DFT results

## SrLa2O4 (Cmcm)
HSEsol+SOC results
calculated bandgap energy: 4.0 eV

## BaSrLaRuO6 (R3), -1.5% uniaxial strain along [11-20]
HSE06 results
remark: not the ground state; without LO-TO splitting
highest phonon wavenumber at q = 0 (without LO–TO splitting): 751 1/cm

## monoclinic ordered GaP₀.₈Sb₀.₂ (Cm, monoclinic)
MACE-MPA-0 (machine-learned potential) results
Voigt–Reuss–Hill shear modulus: 38.49 GPa
Hill-averaged Young's modulus: 97.86 GPa
ν_VRH: 0.271
empirically estimated Vickers hardness: 5.811 GPa
polycrystalline longitudinal sound velocity: 5.278 km s⁻¹
transverse wave speed c_T in a polycrystalline solid: 2.956 km s⁻¹

## monoclinic Al₂SSe₂ (Cc, monoclinic), biaxially strained by -2% in the (010) plane
DD-r2SCANH results
calculated bandgap energy: 4.5 eV

## monoclinic cesium lithium platinum oxide (Cs₂Li₂PtO₄) (C2/m, monoclinic)
r2SCAN+D3(BJ)-ATM results
average volume per atom: 14 Å³ per atom

## Cu2NiZrO4 (P2/m)
PBEsol results
remark: without LO-TO splitting
highest phonon wavenumber at q = 0 (without LO–TO splitting): 693 1/cm

## Ag3In2GaTe6 (C2)
r²SCAN results
volumetric mass density: 5.842 g/cm³
⟨d_NN⟩: 2.735 Å
lattice parameter along the a axis: 14.57 Å
b: 6.330 Å
cell length c: 9.124 Å
interaxial angle β in the conventional cell: 110.3 °

## tetragonal intermetallic CrRh (P4/mmm, tetragonal)
MACE-MPA-0 (machine-learned potential) results
lowest ω_opt(Γ) (< 0 if imaginary): 151.1 1/cm

## rhombohedral vanadium niobium molybdenum phosphide (VNbMoP₃) (R3, rhombohedral), biaxially strained by +0.8% in the (0001) plane
r²SCAN results
ε_⊥ (normal to the (0001) plane): -0.589 %

## tetragonal K₃OBr (P4/mbm, tetragonal)
PET-OMAD-S+D3(BJ) (machine-learned potential) results
average volume per atom: 26 Å³ per atom

## orthorhombic ordered In₀.₈Al₀.₂P₀.₂As₀.₈ (Imm2, orthorhombic), 1.5 GPa
HSE06 results
lattice parameter along the a axis: 4.194 Å
b: 4.194 Å
cell length c: 29.70 Å
volumetric mass density: 5.194 g/cm³
⟨d_NN⟩: 2.550 Å
shortest In–neighbor distance in the first coordination shell: 2.549 Å

## AlB3As4 (R3m), at 4 GPa
TPSS results
calculated bandgap energy: 0.0 eV